Simulation summary

crystal & space group & case & functional & remark & result & measured \\
\hline
ScGe2TaO6 & Fm-3m & at 4.5 GPa & PBEsol & doubtful & hole mass (harmonic mean over directions) 1.531 m_e & - \\
ZrTaC & P3m1 & - & SevenNet-l3i5 (machine-learned potential) & - & lowest optical phonon at the zone centre (negative if imaginary) 136.6 cm⁻¹ & - \\
AlInZn$_{3}$O$_{6}$ & R3m & -1% uniaxial strain parallel to [0001] & r2SCAN & without LO-TO splitting & highest zone-center phonon 712 cm⁻¹ & - \\
CdFe$_{5}$O$_{8}$ & F$\bar{4}$3m & at a pressure of 3 GPa & PBE & - & lattice constant a 8.574 Å; density 5.477 g/cm³; mean distance to the nearest neighbour 1.987 Å; shortest distance from Cd to its first shell of neighbours 2.102 Å; longest distance from Cd to its first shell of neighbours 2.102 Å; change in volume -1.827 % & - \\
Sn$_{2}$CdSSe$_{2}$ & P3m1 & - & vdW-DF-cx & - & elastic constant C44 36.18 GPa; Poisson's ratio (Hill average) 0.311; longitudinal speed of sound in a polycrystal 4.030 km/s; transverse speed of sound in a polycrystal 2.111 km/s; elastic Debye temperature 240.9 K & - \\
spinel magnesium chromite & - & - & PBE & not the ground state & largest spin moment on one atom 2.822 μB & ordered moment = 2.63 μB (for Cr, 4.2 K) \\
Cd$_{3}$F$_{2}$Br$_{4}$ & I4/mmm & at a pressure of 3 GPa & PBE & - & lattice constant a 7.821 Å; lattice constant c 8.469 Å; density 4.455 g/cm³; mean distance to the nearest neighbour 2.428 Å; shortest distance from Cd to its first shell of neighbours 2.117 Å; longest distance from Cd to its first shell of neighbours 2.677 Å & - \\
Al4B3P7 & Cm & +1% biaxial strain in the (001) plane & PBE & - & longest distance from Al to its first shell of neighbours 2.429 Å; strain normal to the (001) plane -0.458 % & - \\
Sn$_{2}$HfS$_{5}$Se & - & two-dimensional crystal, biaxial in-plane strain ε = -2.4% & PBE & - & electron affinity 5.33 eV & - \\
ordered Mg$_{0.5}$Hg$_{0.5}$Te$_{5}$ & C2/m & - & PBE+SOC & - & density of states within about 0.4 eV of the Fermi level 0.328 states/eV per atom & - \\
SrMg2CO & P3m1 & - & SevenNet-l3i5 (machine-learned potential) & - & lowest optical phonon at the zone centre (negative if imaginary) 127.1 cm⁻¹ & - \\
MgZnO2 & R3m & - & PBE & - & lowest optical phonon at the zone centre (negative if imaginary) 132.1 cm⁻¹ & - \\
ordered Ba$_{0.5}$Ca$_{0.5}$Cd$_{2}$Sb$_{2}$ & P2/m & - & r2SCAN & - & formation energy -0.63 eV per atom & - \\
arsenolite (arsenic(III) oxide) & Fd$\bar{3}$m & - & LDA & - & lowest optical phonon at the zone centre (negative if imaginary) 90.03 cm⁻¹ & - \\
Sr2PbZrO6 & P4/mmm & - & r2SCAN+rVV10 & - & theoretical band gap 1.24 eV & - \\
ruthenium ditelluride & Pa$\bar{3}$ & - & r2SCAN & - & Poisson's ratio (Hill average) 0.212; longitudinal speed of sound in a polycrystal 5.137 km/s; transverse speed of sound in a polycrystal 3.105 km/s; elastic Debye temperature 363.1 K & - \\
zinc-blende aluminum phosphide & F$\bar{4}$3m & - & GW (G₀W₀@PBE) & - & theoretical band gap 2.42 eV & band gap = 2.45 eV (300 K, indirect) \\
ordered Ge$_{0.2}$Si$_{0.8}$C & Cm & - & PET-MAD-S 1.6 (machine-learned potential) & - & formation energy -0.20 eV per atom & - \\
SnSiGe2 & P3m1 & at 3 GPa & rSCAN & - & theoretical band gap 0.00 eV & - \\
germanium nitride & I$\bar{4}$3d & - & TPSS & doubtful: it includes the strain energy of another functional's geometry & formation energy 0.08 eV per atom & Ge3N4 (phase not stated): formation enthalpy = -68.2 kJ/mol (298 K) \\
FeBi$_{2}$ScO$_{6}$ & R3 & biaxial ε$_{∥}$ = +1%, (0001) plane & PBEsol & - & strain normal to the (0001) plane -0.848 % & - \\
ZnGeO2 & P4mm & at 1 GPa & mBJ & - & electron effective mass 0.43 electron masses & - \\
NiPtFe$_{6}$ & P$\bar{6}$m2 & - & MACE-MPA-0 (machine-learned potential) & without LO-TO splitting & highest zone-center phonon 221 cm⁻¹ & - \\
beta-NaS & P63/mmc & at 2 GPa & r2SCAN & - & hole mass (harmonic mean over directions) 0.984 m_e & - \\
sodium oxide & Pnma & +2% uniaxial strain parallel to [100] & PBE & doubtful & hole mass (harmonic mean over directions) 1.101 m_e & - \\
Co$_{3}$Pd$_{2}$PtSi$_{3}$ & Amm2 & - & WC & - & density of states within about 0.2 eV of the Fermi level 0.879 states/eV per atom; spin polarisation near the Fermi level -41.04 %; largest spin moment on one atom 0.536 μB & - \\
HfWO4 & P21 & - & PET-MAD-S 1.6 (machine-learned potential) & without LO-TO splitting & highest zone-center phonon 711 cm⁻¹ & - \\
NbRu2Co & P4/mmm & - & PBE & without LO-TO splitting & highest zone-center phonon 214 cm⁻¹ & - \\
MoW$_{2}$N$_{3}$ & P3m1 & biaxial ε$_{∥}$ = +2%, (0001) plane & rVV10 & doubtful & energy relative to the unstrained cell 10.24 meV/atom & - \\
Ni$_{6}$CoFe & P4/mmm & - & MEAM (force field) & - & shear modulus (Hill average) 91.54 GPa; Young's modulus (Hill average) 236.6 GPa; elastic constant C11 271.5 GPa; elastic constant C12 150.5 GPa; elastic constant C13 147.2 GPa; elastic constant C33 276.4 GPa & - \\
rutile titanium dioxide & - & +3% biaxial (100) strain at constant perpendicular cell length & rigid-ion Morse (force field) & without LO-TO splitting & highest zone-center phonon 814 cm⁻¹ & unstrained TiO2 (rutile, P42/mnm): highest zone-centre phonon = 826 cm⁻¹ (single crystal, B2g mode) \\
ordered AlP$_{0.25}$As$_{0.75}$ & Amm2 & - & PBEsol & - & lowest optical phonon at the zone centre (negative if imaginary) 70.67 cm⁻¹ & - \\